* cubic MgTaRu2 intermetallic (#225), (1 1 0) face, film 6.6 angstroms in thickness: LDA (remark: doubtful: it includes the strain energy of another functional's geometry) surface energy 2.57 J/m2
* monoclinic PtPd4Bi intermetallic (#12), Sn on the Bi site, 1 of 6 replaced: r²SCAN density of states within about 0.4 eV of the Fermi level 0.736 states/eV per atom
* tetragonal Ti5RuFe4 intermetallic (#123): r²SCAN bulk modulus 210 GPa
* rhombohedral chromium tin oxide CrSnO2 (#166), N on the O site, 1 of 14 replaced: GGA-PBEsol (remark: doubtful) net spin moment of the cell 20.2 μB
* orthorhombic yttrium silver hafnium sulfide YAgHfS4 (#74): GGA-PBEsol shear modulus (Hill average) 25.00 GPa, Young's modulus (Hill average) 67.27 GPa, Poisson's ratio (Hill average) 0.345
* cubic barium strontium copper antimonide BaSrCuSb (#216): HSE06 onset of strong absorption (10 per μm) 0.945 eV, reflectance at 589 nm 36.54 %, refractive index at 589 nm 3.117, extinction coefficient at 589 nm 1.643, refractive index at 193 nm 0.849, extinction coefficient at 193 nm 1.600
* tetragonal Fe3PtNi2 intermetallic (#123), (1 1 0) face, film 3.6 angstroms in thickness: GGA-PBEsol net moment 1.77 μB/atom
* tetragonal WMoSn intermetallic (#139), neutral Sn vacancy, 30 atoms/cell: r2SCAN+SOC density of states within about 0.4 eV of the Fermi level 0.475 states/eV per atom